[r²SCAN] TlYBi2O6 (space group R3): theoretical band-gap energy = 2.80 eV
[r2SCAN + spin-orbit coupling] BaCd3Br8 (space group R-3m): valence-band spin splitting = 0.00 meV, valence-band linear Rashba/Dresselhaus spin-splitting coefficient = 0.00 eV Å, conduction-band spin splitting = 0.00 meV, coefficient α of the linear-in-k spin splitting in the conduction band = 0.00 eV Å
[r²SCAN] VNiRhZn (space group P4mm): magnetic moment on the vanadium atom = 1.16 Bohr magnetons, magnetic moment on the nickel atom = 0.62 Bohr magnetons, magnetic moment on the rhodium atom = 0.12 Bohr magnetons
[r²SCAN] HfZr9Zn2 (space group P4/mmm): shear modulus G = 44.0 GPa, E = 114 GPa, transverse contraction ratio = 0.30, density = 7.30 g/cc, bulk modulus of elasticity = 95.6 GPa, universal anisotropic index = 0.57
[HSE06] Ag2Zn2F7 (space group P-1): theoretical minimum vertical gap between the valence and conduction bands = 0.90 eV
[r2SCAN+rVV10] K2Na2US4 (space group C2/m): m*_DOS (electrons) = 5.7 m0, effective conduction band density of states (300 K) = 3.4e+20 per cm³, spacing of the two lowest conduction bands in the spin channel of the CBM = 0.07 eV, valence band DOS mass = 17 m0, effective density of states for holes at T = 300 K = 1.8e+21 per cm³, VB1–VB2 splitting in the spin channel of the VBM = 0.04 eV
[HSE06] AcZnSnH (space group P3m1): theoretical minimum vertical gap between the valence and conduction bands = 1.17 eV, theoretical energy gap including spin-orbit interaction = 0.50 eV, theoretical minimum direct band gap with spin-orbit coupling = 0.97 eV
[r2SCAN+rVV10] BaNi (space group P6_3/mmc): V/N = 31.9 Å^3/atom